formula	symmetry	functional	theoretical bandgap energy [eV]
monoclinic ordered Mg₀.₅Cd₀.₂₅Hg₀.₂₅Se	Pm, no. 6	r2SCAN	1.26